Formula; Space group; System; Functional; Remark; Result
Ta₂NbC₃; Immm; -; AM05; doubtful: it includes the strain energy of another functional's geometry; E_form -0.65 eV per atom
HfZrS₂Se₂; P3m1; -; DFT-LDA; -; calculated smallest direct gap 1.097 eV
Sc₃AlN₄; I4/mmm; -; DFT (PBEsol); without LO-TO splitting; top zone-centre optical mode 596 cm⁻¹
Ni6Si2Ge; P-6; -; MS2; -; DOS within ~0.2 eV of E_F 0.311 states/eV per atom
TaMoCSn; Pmm2; -; DFT (PBEsol); -; E_form 0.83 eV per atom
L12 Fe₃Ga; -; under uniaxial strain of -2.4% in the [001] direction; PET-OMat-S (machine-learned potential); -; "strain energy per atom 1.014 meV per atom; uniaxial stress (+ tensile, − compressive) -1.095 GPa"
WTi₃O₈; C2/m; -; AM05; -; DOS within ~0.4 eV of E_F 0.552 states/eV per atom
GeSn₂N₄; P2₁/m; under uniaxial strain of +2% in the [001] direction; DFT (PBEsol); -; "lattice parameter a 8.492 Å; lattice constant b 3.300 Å; cell parameter along the c axis 8.778 Å; density ρ 5.699 g/cc; mean NN distance 1.925 Å; minimum first-shell coordination distance d_min of N 1.834 Å"
AlNbO4; P-4m2; on the lattice of ScNbO4; DFT (PBE); -; "C11 262.5 GPa; C12 201.5 GPa; C13 23.64 GPa; C33 193.2 GPa; C44 -1005 GPa"
CoBi₂MnO₆; C2/c; -; PBE+U; -; maximum local spin moment 3.310 Bohr magnetons
FeAu7; Fm-3m; -; DFT (PBEsol); not the ground state; E_form 0.12 eV per atom
Sr₂ZrTiO₆; P4/mmm; -; DFT (PBE); -; "density ρ 5.063 g/cc; mean NN distance 2.157 Å; lattice parameter a 4.079 Å; cell parameter along the c axis 8.088 Å; average nearest-neighbor distance at the 6-coordinate Zr site 2.065 Å"